HSE06@PBE predicts that CuAu-ordered GaAlN<sub>2</sub> has a theoretical minimum direct band gap of 3.945 eV.
PBE predicts that Fe<sub>3</sub>CoB<sub>4</sub> (space group Pm, No. 6) ((001) in-plane biaxial strain of -2.25%) has a volume per atom of 8 Å^3/atom.
PBE predicts that BaNi2GeAs (space group C2/m) (remark: doubtful: it includes the strain energy of another functional's geometry) has a formation energy from the elements of -0.5 eV per atom.
vdW-DF-C09 gives Ru5Ir (space group R32) a theoretical electronic band gap of 0.0 eV.
PBEsol predicts that FeCoNi (space group P3m1, No. 156) has a Drude plasma energy ħω_p along the c axis of 5.221 eV, a (ρλ)_avg over directions of 6.692 10⁻¹⁶ Ω m², an in-plane ρλ product of 5.987 10⁻¹⁶ Ω m² and a c-axis resistivity scaling figure of merit (ρ<sub>0λ</sub>) of 8.756 10⁻¹⁶ Ω m².
GFN1-xTB (tight binding) predicts that Ge<sub>5</sub>Si<sub>11</sub> (space group Pm, No. 6) ((001) in-plane biaxial strain of +0.5%) has a volume per atom of 23 Å^3/atom.
WC gives In<sub>3</sub>Li<sub>5</sub>O<sub>4</sub> (space group C2/m, No. 12) a volume per atom of 15 Å^3/atom.
PBE predicts that InGa2AlP4 (space group Pm) (-2% uniaxial strain along [001]) (remark: doubtful) has a conduction-band effective mass of 0.20 mₑ.